1. o-hafnium oxide (Pca2_1, no. 29), Y at the Hf position neighboring a vacancy on the O sublattice, charge +2, spin 1/2, on the O site with 3 Hf at a mean 2.10 Å, about C1 symmetry, nucleus: Hf with 7 O at 2.05 to 2.21 Å, 2.13 Å from the atom with the most spin: HSE06 (remark: the electron may be partly the host's own; the isotropic part lacks core polarization) smallest-magnitude principal value of the ¹⁷⁷Hf hyperfine tensor -21.2 MHz, ¹⁷⁷Hf HFC principal value Aii (second largest in magnitude) -22.7 MHz, largest-magnitude principal value of the ¹⁷⁷Hf hyperfine tensor -24.0 MHz